Formula & Space group & Functional & E_form [eV/atom] \\
\hline
NiPtSi4 & P21212 & HSE06 & -0.35 \\